Task: estimate the rev-vdW-DF2 result for the band of the rock of SiH3 bonded to Si (mixed with the motion of the slab's own bonds; 4 modes per cell) at the reacting site after the step Si2H6(g) → SiH3* + SiH3* (at the two atoms of one dimer (bare Si and bare Si)) on otherwise H-passivated Si(001)-(2×1) surface (2.4 nm² per periodic cell) (remark: not checked against measurements; the product may have lower forms).
Answer: out-of-plane IR intensity per cell 0.9 km/mol